{"formula": "single Pt adatom on clean tetragonal W2N(001) (β-Mo2N structure)", "xc": "transition-state theory on rev-vdW-DF2", "remark": "the same calculation in r2SCAN+rVV10 missed its lab check on barriers; the surface is metastable, as it has a lower form", "per-path rate constant for hopping in the lowest-barrier direction at 25 °C [s⁻¹]": 9.2e-16, "per-path rate constant for hopping in the lowest-barrier direction at 100 °C [s⁻¹]": 3e-10, "per-path rate constant for hopping in the lowest-barrier direction at 250 °C [s⁻¹]": 0.00057, "per-path rate constant for hopping in the lowest-barrier direction at 400 °C [s⁻¹]": 1.7}
{"formula": "Ti-site Cl at the (131) twin boundary in the C54 phase of TiSi2", "case": "solute coverage of one atom per 0.73 nm², a < b < c setting", "xc": "RPBE", "remark": "not checked against measurements; the solute relaxes over 1 Å off that site", "solute binding energy at the most stable site relative to a substitutional site in bulk TiSi2, negative if bound [eV]": -1.21}
{"formula": "bare NiAl (110) substrate", "case": "Si atom (in CH3Cl2Si; bonded to C and 2 Cl, and to Ni of the surface) of reacted SiMeCl3 (split into CH3Cl2Si (on Ni) and Cl (on Al and Ni)), surface coverage 1.08 nm⁻²", "xc": "r2SCAN+rVV10", "remark": "other products may be lower", "Si-C bond distance [Å]": 1.86, "minimum bond distance r_min(Si–Cl) [Å]": 2.15, "maximum Si–Cl bond length [Å]": 2.18, "d(Si–Ni_surf) [Å]": 2.18, "height relative to the topmost heavy atom of the surface before adsorption [Å]": 2.1}
{"formula": "clean tungsten (110) surface", "case": "Mo(CO)6 adsorbed on a full inhibitor layer of pyrrole (bound by pyrrole → C4H4N* + ½ H2; 4.7 per nm²), 10 Pa gas pressure, 1.48 nm² cell", "xc": "transition-state theory on rev-vdW-DF2//r2SCAN+rVV10", "remark": "not checked against measurements; with estimated vibrations", "log10 of the equilibrium fractional coverage by the intact molecule at 250 °C, ignoring reactions": -8.0}